DFT results

CsTiBr3 in P63/mmc, +3% biaxial strain in the (0001) plane, other dimensions held by PW91 (remark: doubtful: the k-mesh, or the interpolation on it, may be too coarse) → net moment 0.28 μB per atom
L12 Ni3Ge in Pm-3m, on the lattice of Ni3Si by r2SCAN → net moment 0.02 μB per atom
K2MgMnF6 in P4/mmm by r2SCAN → net moment 0.00 μB per atom
Co4Pd3Ni in Amm2, -1% biaxial strain in the (001) plane by WC → net moment 1.09 μB per atom
cubic SrBaRu2O6 in Fm-3m by PBEsol+U (remark: doubtful) → net moment 0.35 μB per atom
MnGaAlS4, sheet, uniaxial strain ε_yy = +1.5%, y in-plane and ⊥ shortest lattice vector by PBEsol → net moment 0.64 μB per atom
cubic Mg4VN4 in P-43m, (110) biaxial strain, ε = +2.4% by optB88-vdW → net moment 0.11 μB per atom
orthorhombic ScZrVMn in Pmmm, +4.5% shear, axes [100] and [010] by PW91 (remark: not the ground state) → net moment 1.03 μB per atom